DFT results

TaNbV2O10 (Amm2), +3% biaxial strain in the (001) plane by LDA+U (remark: doubtful) => directional harmonic mean hole mass ⟨1/mh*⟩⁻¹ 2.472 mₑ